DFT results

Q: What does r2SCAN-D4//ωB97X-D3(BJ) give for the gas-phase dissociation RuH(CO)4 → Ru(CO)4 + H (remark: not checked against measurements)?
A: The bond dissociation energy at 0 K is 2.36 eV.

Q: What does DD-PBE0 on HSE06 geometries give for the P_{Ge}–V_{Si} complex in zinc blende SiGe (an ordered alloy, charge -2, spin 1/2, about Cs symmetry, nucleus: Si with 4 Ge at 2.40 Å, 6.24 Å from the atom with the most spin, mean of 2 alike) (remark: the isotropic part lacks core polarization)?
A: The isotropic ²⁹Si hyperfine coupling a is -7.45 MHz and the axial ²⁹Si hyperfine coupling b (A∥ = a + 2b) is -1.01 MHz.